Zr4RhGe (I422, #97), germanium-site tin, 1 of 4 replaced by BEEF-vdW → electronic DOS in a window of about ±0.4 eV centered on the Fermi energy 1.037 states/eV per atom
Yb3Pt4 (R-3), neutral Pt vacancy (site 1 of 3), 28-atom cell by DFT (r2SCAN) → mean radial shift ⟨Δr⟩ of the defect's first neighbours (negative if inward) -0.021 angstrom, maximum host-atom displacement 0.059 angstrom
CoAgCu2 (R3m, #160), (11-20) slab, 3.9 Å thick by DFT (r2SCAN) → surface energy per unit area 1.52 J m-2
La3RhO7 (Cmcm, #63) by BLYP → calculated bandgap 0.00 eV
Zr2TiAl3 (P6_3/mmc, #194) by EAM (force field) → elastic stiffness coefficient c44 22.81 GPa, Poisson's ratio from the Hill-averaged bulk and shear moduli 0.382, polycrystalline longitudinal sound velocity 5.557 km/s, polycrystalline transverse sound velocity 2.428 km/s, θD from elastic constants 306.8 K
ScNi4Au (F-43m, #216) by SCAN+rVV10 → formation energy per atom -0.42 eV/atom
TiTa3Co7Cu (P3m1, #156), cobalt-site iron (next to 6 Co), 1 of 21 replaced by DFT-PBEsol → electronic DOS in a window of about ±0.4 eV centered on the Fermi energy 1.313 states/eV per atom, spin polarization around the Fermi energy -5.80 %, net magnetic moment of the simulation cell (spin only) 7 μ_B, maximum local spin moment 1.498 μ_B
Pd8Zn3P2 (Cmmm, #65) by PET-OMAD-S (machine-learned potential) (remark: doubtful: it relaxed to a cell whose proportions differ from the given one's by over 8%) → formation energy per atom -0.48 eV/atom
SrGe2I6, neutral iodine monovacancy (next to 3 Ge) in a sheet, 27 atoms per supercell by DFT (r2SCAN) → E_vac − E_CBM 4.27 eV
K2NaCdF6 (I4/m, #87), cadmium-site aluminum, 1 of 4 replaced by DFT (LDA) (remark: doubtful: the average over energy may be far from the value at the Fermi level itself, and can even change the other way) → electronic DOS in a window of about ±0.4 eV centered on the Fermi energy 0.524 states/eV per atom
MgPb2S3 (P-3m1), (10-10) surface, 13.8 Å film by hybrid DFT (HSE06) → valence band maximum below the vacuum level 5.06 eV
Sc3SiC (Pm-3m, #221), silicon-site indium, 1 of 7 replaced by r²SCAN+rVV10 (remark: doubtful: it includes the strain energy of another functional's geometry) → substitutional energy -0.23 eV
Mn4AuSiC2 (P-6m2), neutral Si-on-Mn antisite (site 1 of 2), 32-atom cell by hybrid DFT (HSE06) → electronic DOS in a window of about ±0.4 eV centered on the Fermi energy 0.272 states/eV per atom, spin polarization around the Fermi energy -2.66 %, net magnetic moment of the simulation cell (spin only) 44.58 μ_B, maximum local spin moment 3.393 μ_B
AuAg5 (P-62m, #189), (10-10) slab, 17.1 Å thick by DFT (r2SCAN) → work function Φ 4.13 eV
Fe2Ir5Ni2 (C2/m, #12) by DFT-PBEsol (remark: not the ground state) → electronic DOS in a window of about ±0.2 eV centered on the Fermi energy 1.269 states/eV per atom, spin polarization around the Fermi energy 9.26 %, VRH shear modulus G 149.2 GPa, E_Hill 380.6 GPa, maximum local spin moment 2.459 μ_B, Poisson's ratio from the Hill-averaged bulk and shear moduli 0.276
PdGe3P2 (P1, #1) by DFT-PBEsol → formation energy per atom -0.23 eV/atom